First-principles data

Compound	Case	Functional	Interatomic distance r(Ga-P) for the bond to the departing group [Å]
second intermediate in the aqueous oxidation of the Ga-P bond of Ga(OH)2(H2O)-PH2 (a cluster model of GaP) by H2O2 with H3O⁺	3 further explicit waters, etchant at 1 mol/L, its parts already together, multistep oxidation; at this point: with the bond whole and a new group other than water on the metal	B3LYP-D4/C-PCM	2.568